Simulation summary

DFT (PBEsol) gives ZnMg3O4 (C2/m, #12) (+1.6% biaxial (010) strain at constant perpendicular cell length) an E_strained − E_unstrained of 5.257 meV per atom and a direction-averaged in-plane stress σip (positive for tension) of 6.073 GPa.
DFT (PBEsol) gives BN (F-43m) (+1.5% shear strain between [110] and [001]) an E_strained − E_unstrained of 1.880 meV per atom and a shear stress τ of 6.842 GPa.
PET-OMat-S (machine-learned potential) predicts that Ta4NiIr7 (C2/m) (+1% biaxial strain in the (001) plane) has an E_strained − E_unstrained of 4.511 meV per atom and a direction-averaged in-plane stress σip (positive for tension) of 4.635 GPa.
DFT (r2SCAN) gives GaIn2P3 (I-4m2, #119) (-2.25% biaxial (001) strain at constant perpendicular cell length) an E_strained − E_unstrained of 13.16 meV per atom and a direction-averaged in-plane stress σip (positive for tension) of -4.078 GPa.